Calculated properties

According to DD-RSH-CAM + a hydrogenic model with r2SCAN's band mass, the point defect Al_Mg in MgZnO2 (Pmc21) (ordered phase of the alloy) (remark: the host's gap may be too wide; this method missed its lab check) has a (+1/0) CTL above the VBM of 5.65 eV and a donor ionization energy (+1/0) of 0.08 eV. According to HSE06, the point defect Mo_i in monoclinic hafnium dioxide (remark: a lower state may be missing; less sure for a partly filled d or f shell; the host's gap may be too narrow; this method missed its lab check) has a (−1/−2) CTL above the VBM of 5.40 eV and a (−1/−2) CTL below the CBM of 0.33 eV. At the r2SCAN with HSE06 band edges level, B on Cu's site in cuprite (Cu2O) (remark: spin-orbit coupling matters here, and is left out) shows a (+2/+1) CTL above the VBM of 0.39 eV and a (+2/+1) CTL below the CBM of 1.64 eV. According to dielectric-dependent range-separated hybrid r2SCAN, free-standing 2H-WSe2 monolayer with an adsorbed Al atom (remark: a charge is only barely stable; such values missed their lab check) has an acceptor ionization energy (0/−1) of 2.44 eV, a (0/−1) CTL below the CBM of 0.14 eV and a (0/-1) charge transition level relative to the vacuum level of -3.33 eV. At the PBEsol on r2SCAN geometries level, an extra Ni atom in amorphous MgAl2O4 (mean over cells' lowest sites) (remark: not checked against measurements; a learned potential made the glass) shows a (+2/+1) CTL above the VBM of 1.08 eV and a (+1/0) CTL above the VBM of 2.08 eV. According to r²SCAN, an extra W atom in hydrogenated amorphous silicon carbonitride (SiCN:H) with 39% H (mean over cells' lowest sites) (remark: not checked against measurements; the glass is a bond-switching model; inside a band) has a (+3/+2) CTL above the VBM of -0.62 eV. According to r2SCAN with HSE06 band edges, the point defect Se_O in Y3Al5O12 garnet (remark: an unsure finite-size correction; the carriers may be the host's own; a charge may not be stable; the host's gap may be too narrow) has a (+6/+4) CTL above the VBM of 0.45 eV and a (+6/+4) CTL below the CBM of 5.80 eV. At the DD-r2SCAN level, the (H_i + Si_Ga) complex in wurtzite gallium(III) nitride (N↑ − N↓ equivalent to 1 μB at q = +1 and 0 μB at q = 0) (remark: one charge is never the lowest (negative U); the pair isn't bound at some charges) shows a (+1/0) CTL above the VBM of 1.55 eV and a donor ionization energy (+1/0) of 2.14 eV. According to DD-RSH-CAM, the point defect W_Mg in MgZn3Se4 (P-43m) (ordered phase of the alloy) (remark: spin-orbit coupling matters here, and is left out; less sure for a partly filled d or f shell) has a (+2/+1) CTL above the VBM of 1.63 eV, a (+2/+1) CTL below the CBM of 1.74 eV, a (+1/0) CTL above the VBM of 2.35 eV and a donor ionization energy (+1/0) of 1.02 eV. According to HSE06, the point defect Au_i in ferroelectric LN (remark: a lower state may be missing; spin-orbit coupling matters here, and is left out; less sure for a partly filled d or f shell; an unsure finite-size correction; the host's gap is unsure; the guest may have taken a host atom's site; this method missed its lab check) has a (+5/+3) CTL above the VBM of 1.78 eV and a (+5/+3) CTL below the CBM of 3.35 eV. At the DD-r2SCAN level, the point defect Rh_Ti in antiferrodistortive strontium titanium oxide (N↑ − N↓ equivalent to 2 μB at q = +1 and 1 μB at q = 0) (remark: depends on the cell's size; may include a distortion of the host itself) shows a (+1/0) CTL above the VBM of 1.16 eV and a donor ionization energy (+1/0) of 2.59 eV. According to DD-r2SCAN, Au on Si's site in zinc-blende SiGe (F-43m) (an ordered alloy, in its lowest form at each charge) (remark: the spin is unsure; not checked against measurements) has an acceptor ionization energy (0/−1) of 0.48 eV, a linear pressure coefficient of ε(0/-1) − E_VBM of 0 meV/GPa and a rate of change with pressure of E_C − E_T for the (0/-1) level of -16 meV/GPa.